First-principles data

amorphous In-Ga-Zn oxide (In:Ga:Zn = 5:1:6), O atom (bonded to 1 In and 3 Zn; 3.05 Å from the defect) at an O vacancy (charge 0; the missing O was bonded to 1 In, 1 Ga and 2 Zn; nearest metals Ga at 1.7 Å, In at 1.8 Å, Zn at 1.9 Å, Zn at 2.8 Å and Zn at 2.9 Å) by LAK on r²SCAN geometries (remark: such values missed their lab check; a learned potential made the glass) -> nuclear quadrupole coupling constant C_Q of ¹⁷O 1.40 MHz